Simulation summary

We ran PBE+D3(BJ) on a freestanding sheet of trigonal ordered InSe₀.₅S₀.₅ (P3m1) (2 layers thick) and found that its cleavage energy is 0.30 J/m².

We ran PBE+D3(BJ) on a freestanding sheet of 6R-TaS₂ (2 layers thick) and found that its cleavage energy is 0.66 J/m².